Calculated properties

At the r2SCAN+rVV10 level, the band of the Si-O stretch of OH bonded to Si (mixed with the motion of the slab's own bonds; one mode per cell) at the reacting site before the step O-HfCl3* + H2Se → O-HfCl2(SeH)* + HCl (earlier: HfCl4 binds at O-H and loses Cl as HCl) on OH-terminated α-cristobalite SiO2(101) with 4.9 single Si-OH groups per nm² (1.6 nm² surface cell) (remark: such values missed their lab check in r2SCAN+rVV10) shows a harmonic wavenumber of 967 cm-1 and a harmonic wavenumber with D in place of H of 944 cm-1.